Simulation summary

With r²SCAN+rVV10, we obtain for C4H6Cl10Si4 (space group P-1) an electron effective mass of 0.81 m_e.